Computed values

Task: estimate the rev-vdW-DF2 result for CH3CH(CH3)OH* → CH3CH(CH2)OH* + H* on Cp-precovered Ru(0001) (1.9 Cp/nm²) (lateral cell area: 1.59 nm²) (remark: this method missed its lab check on clean surfaces' barriers).
Answer: activation barrier from the adsorbed reactant 0.69 eV

Q: What does optB88-vdW//rev-vdW-DF2 give for the reaction NH2NH* → NHNH* + H* on Ir(100) (remark: the same calculation in rev-vdW-DF2 missed its lab check)?
A: The activation barrier from the adsorbed reactant is 0.76 eV.

Task: estimate the optB88-vdW//rev-vdW-DF2 result for the reaction Zr(cyclo[C(CH2)CHCHCHCH])(CH3O)(MeCp)(CH3)* → Zr(CH3O)(MeCp)(CH3)* + cyclo[C(CH2)CHCHCHCH]* on Al-terminated D023-ZrAl3(110) (remark: the same calculation in rev-vdW-DF2 missed its lab check; the saddle is mainly another motion than the bond's breaking).
Answer: activation barrier from the adsorbed reactant 1.27 eV

Q: What does RPBE//rev-vdW-DF2 give for the step CH3NCH2* → CH3N* + CH2* on the θ phase of CuAl2, (101) facet, Al/Cu-terminated?
A: The activation barrier from the adsorbed reactant is 1.49 eV and the energy of the transition state relative to the gas-phase reactant is 0.80 eV.

Q: What does rev-vdW-DF2 give for the reaction CH3C(CH2)C(CH3)CH3* → dmbd* + H* on Al/Ru-terminated RuAl(110) (dmbd: 2,3-dimethylbutadiene) (remark: this method missed its lab check)?
A: The activation barrier from the adsorbed reactant is 0.12 eV.

Q: What does r²SCAN+rVV10//rev-vdW-DF2 give for MoO2I* → MoOI* + O* on the Si-terminated Mo5Si3(110) surface (remark: the same calculation in rev-vdW-DF2 missed its lab check; the saddle has no imaginary mode on a rigid slab)?
A: The activation barrier from the adsorbed reactant is 0.57 eV.

Task: estimate the optB88-vdW//rev-vdW-DF2 result for (CH3)2NNH2* → CH3N(CH2)NH2* + H* on Cp-precovered Rh(111) (1.9 Cp/nm²) (lateral cell area: 1.57 nm²) (remark: the same calculation in rev-vdW-DF2 missed its lab check on clean surfaces' barriers).
Answer: activation barrier from the adsorbed reactant 0.84 eV

Task: estimate the r²SCAN+rVV10//rev-vdW-DF2 result for MoOCl4(a) → MoCl4(a) + O(a) on Si-terminated t-MoSi2(112) predosed to a coverage of 7.3 H atoms/nm² (lateral cell area: 1.24 nm²) (remark: the same calculation in rev-vdW-DF2 missed its lab check on clean surfaces' barriers; the layer rearranges into a higher form than its reference, and a lower one may exist; the barrier may be too high, as the path starts above the reactants' lowest state; the surface itself rearranges).
Answer: activation barrier from the adsorbed reactant 1.01 eV